Computed values

optB86b-vdW run on ordered Hf0.75Zr0.25S1.5Se0.5 in Pm finished: reciprocal of the direction-averaged inverse hole effective mass = 0.400 m0
GFN1-xTB (tight binding) run on AlB3N4 in Pmm2, at 4 GPa (remark: doubtful) finished: reciprocal of the direction-averaged inverse hole effective mass = 1.331 m0
AM05 run on ordered SrHf0.5Zr0.5O3 in P4/mmm (remark: doubtful) finished: reciprocal of the direction-averaged inverse hole effective mass = 1.237 m0
GGA-PBEsol run on ordered LaTa0.5Nb0.5O4 in P2, +1% uniaxial strain along [001], other dimensions held finished: reciprocal of the direction-averaged inverse hole effective mass = 1.899 m0, strain energy per atom = 0.820 meV per atom, longitudinal stress in uniaxial tension (+) or compression (−) = 2.480 GPa
DFT-LDA run on ZnV2O6 in C2, +2.4% biaxial strain in the (001) plane (remark: doubtful: this method may have relaxed the cell to another structure than the given one) finished: reciprocal of the direction-averaged inverse hole effective mass = 2.122 m0
DFT-LDA run on Ge3SO6 in P21/m finished: reciprocal of the direction-averaged inverse hole effective mass = 2.009 m0
PBEsol+U run on CdInAlO4 in R3m finished: reciprocal of the direction-averaged inverse hole effective mass = 2.585 m0
r²SCAN run on Pb3SnTi2O9 in Cmmm (remark: doubtful) finished: reciprocal of the direction-averaged inverse hole effective mass = 0.534 m0
GLLB-SC run on PbZrO3 in Amm2 finished: reciprocal of the direction-averaged inverse hole effective mass = 0.701 m0
mBJ run on AlBiO4 in P3221 (remark: doubtful) finished: reciprocal of the direction-averaged inverse hole effective mass = 7.468 m0
DFT-LDA run on SrAl2HfO6 in P4/mmm finished: reciprocal of the direction-averaged inverse hole effective mass = 0.800 m0
r²SCAN run on SnSiGeO6 in P1, -3% biaxial strain in the (001) plane (remark: doubtful) finished: reciprocal of the direction-averaged inverse hole effective mass = 4.764 m0